| Compound | System | Functional | Remark | ΔE_seg (bulk Si substitutional reference, negative = exothermic segregation) [eV] |
|---|---|---|---|---|
| Au substituting for Si at the Σ19 (331)[1-10] symmetric tilt grain boundary in diamond-cubic Si | substituting on the most compressed Si site, charge 0, one solute atom per 0.97 nm² | r²SCAN | not checked against measurements | 0.00 |